Calculated properties

formula	symmetry	system	theory	remark	result
cubic MgYPt$_{2}$ (1 1 0)	Fm$\bar{3}$m	7.0 Å thin film	r2SCAN	doubtful	DOS near E$_{F}$ (about ±0.2 eV) 0.270 states/eV per atom
tetragonal YScSn (0 0 1)	P4/nmm	8.1 Å thin film	PBEsol	-	DOS near E$_{F}$ (about ±0.2 eV) 0.534 states/eV per atom
RuNi4Al5	C2/m	-	r2SCAN+rVV10	-	DOS near E$_{F}$ (about ±0.2 eV) 0.471 states/eV per atom
tetragonal ordered Ta$_{0.8}$Nb$_{0.2}$ (0 0 1)	I4/m	8.2 Å thin film	HSE06	doubtful	DOS near E$_{F}$ (about ±0.2 eV) 0.538 states/eV per atom
tetragonal Co$_{4}$Zn	I4/m	-	r2SCAN-L	-	DOS near E$_{F}$ (about ±0.2 eV) 0.975 states/eV per atom; spin polarization near E$_{F}$ -67.86 %; highest spin moment of any atom 1.654 μB
Ti3Ir2Pd	P4/mmm	-	r2SCAN	-	DOS near E$_{F}$ (about ±0.2 eV) 1.038 states/eV per atom
hexagonal LaRhGe (11$\bar{2}$0)	P6$_{3}$/mmc	4.2 Å thin film	optB88-vdW	-	DOS near E$_{F}$ (about ±0.2 eV) 0.792 states/eV per atom
hexagonal LaRuZn (10$\bar{1}$0)	P$\bar{6}$2m	12.0 Å thin film	PBEsol	-	DOS near E$_{F}$ (about ±0.2 eV) 0.574 states/eV per atom
Mo2Co3Si4	Imm2	-	PBEsol	-	DOS near E$_{F}$ (about ±0.2 eV) 0.771 states/eV per atom
BaMgAu2Zn	I-4m2	(100) surface, 8.7 Å film	HSE06	doubtful	DOS near E$_{F}$ (about ±0.2 eV) 0.481 states/eV per atom
tetragonal ZrNb$_{3}$C$_{2}$N$_{2}$ (1 1 0)	P4/mmm	4.5 Å thin film	r2SCAN	doubtful	DOS near E$_{F}$ (about ±0.2 eV) 0.567 states/eV per atom
monoclinic Sc$_{2}$Pt$_{2}$Ga$_{3}$Al (0 1 0)	Cm	10.5 Å thin film	optB88-vdW	-	DOS near E$_{F}$ (about ±0.2 eV) 0.524 states/eV per atom
hexagonal Ag$_{3}$Al	P$\bar{6}$m2	-	HISS	doubtful: the k-mesh, or the interpolation on it, may be too coarse	DOS near E$_{F}$ (about ±0.2 eV) 0.208 states/eV per atom; mean carrier speed at the Fermi energy 10.69 10⁵ m/s
orthorhombic MnPt$_{3}$Cu (0 0 1)	Cmcm	5.8 Å thin film	HSE06	not the ground state	DOS near E$_{F}$ (about ±0.2 eV) 0.371 states/eV per atom; spin polarization near E$_{F}$ -15.12 %; highest spin moment of any atom 4.531 μB
orthorhombic Ba$_{2}$PtAuAl$_{4}$ (0 1 0)	Amm2	10.7 Å thin film	SG4	-	DOS near E$_{F}$ (about ±0.2 eV) 0.576 states/eV per atom
tetragonal La$_{2}$AsSe (1 1 0)	P4/mmm	6.1 Å thin film	HISS	-	DOS near E$_{F}$ (about ±0.2 eV) 0.389 states/eV per atom